First-principles data

Within r2SCAN+rVV10, a free-standing rock-salt (Fm-3m) AlN(100) slab with 8 cation layers (2×2 cell, with 2 HF taken up on each face per 32 Å² cell) (remark: not checked against measurements; it may have no barrier to the lower form; only metastable) is found to have an average bond length d_avg of F at the surface (cation coordination number 1) of 1.70 Å, a Bader charge averaged over surface F atoms with 1 cation–F bond of -0.85 e, a mean bond length of surface nitrogen with 5 cation neighbours of 1.96 Å, a ⟨q_Bader⟩ of surface N_5c of -2.42 e, an average M–NH bond length for surface NH coordinated to 5 cations of 2.10 Å and a mean Bader charge qB of surface NH species shared by 5 metal centres of -1.66 e.
Within r2SCAN+rVV10, a free-standing (001) film of 10 cation layers cut from rutile (P42/mnm) TiO2 (2×2 cell, with 8 HF taken up on each face per 84 Å² cell) (remark: not checked against measurements; sensitive to the arrangement of H) is found to have a mean bond length of F bound to 1 cation (at the face with the lower vacuum level) of 1.82 Å, a mean Bader charge of F bound to 1 cation (at the face with the lower vacuum level) of -0.66 e, a mean d(M–F_2c) on the lower-E_vac face of 2.00 Å, an average Bader charge of 2-fold cation-coordinated fluorine at the lower-vacuum-level surface of -0.75 e, a mean d(M–O_2c) on the lower-E_vac face of 1.83 Å and an average Bader charge of 2-fold cation-coordinated oxygen at the lower-vacuum-level surface of -1.09 e.